Compound  Space group  System  Theory  Remark  Result  measured
ordered Sn0.5Si0.5O2  P2_1/c  -2.4% biaxial strain in the (001) plane  PBEsol  -  volume 9.5 A^3/atom  -
titania  P4_2/nmc  -  AM05  -  me* 0.71 m₀  TiO2 (anatase, I41/amd): electron mass 1 m_e (single crystal)
GaAlSb2  P-4m2  +3% uniaxial strain along [110], other dimensions held  PET-OMat-S (machine-learned potential)  without LO-TO splitting  highest phonon wavenumber at q = 0 (without LO–TO splitting) 305 1/cm  -
CaMgZn4As4  P2/m  -  PBEsol  without LO-TO splitting  highest phonon wavenumber at q = 0 (without LO–TO splitting) 232 1/cm  -